DFT results

The (100) surface plane of Nb2Ni (I4/mcm, No. 140) (slab thickness = 9.2 Å) was studied in GGA-PBEsol, where its density of states within about 0.2 eV of the Fermi energy equals 1.217 states/eV per atom.

The (100) surface plane of PtCuAl4 (C2/m, No. 12) (slab thickness = 20.2 Å) was studied in GGA-PBEsol, where its density of states within about 0.2 eV of the Fermi energy equals 0.381 states/eV per atom.

The (110) surface plane of Ni3AgAl4 (P4/mmm, No. 123) (slab thickness = 10.2 Å) was studied in r2SCAN meta-GGA, where its density of states within about 0.2 eV of the Fermi energy equals 0.370 states/eV per atom.

The (100) surface plane of Ag4ZnIn2 (C2/m, No. 12) (slab thickness = 17.4 Å) was studied in HSE06 hybrid DFT, where its density of states within about 0.2 eV of the Fermi energy equals 0.265 states/eV per atom.

Within r2SCAN meta-GGA, the (001) surface of YZn2Ge2 (Cmcm) (6.0 Å film) is found to have a density of states within about 0.2 eV of the Fermi energy of 0.482 states/eV per atom.

The (110) surface plane of Ni2AgCuIn8 (P422, No. 89) (slab thickness = 13.9 Å) was studied in HISS, where its density of states within about 0.2 eV of the Fermi energy equals 0.368 states/eV per atom.

The (101) surface plane of SrSc2In3 (P4/mmm, No. 123) (slab thickness = 6.9 Å) was studied in r2SCAN meta-GGA, where its density of states within about 0.2 eV of the Fermi energy equals 0.669 states/eV per atom.

The (11-20) surface plane of Ba2IrNiZn6 (R-3m, No. 166) (slab thickness = 13.2 Å) was studied in HSE06 hybrid DFT, where its density of states within about 0.2 eV of the Fermi energy equals 0.331 states/eV per atom.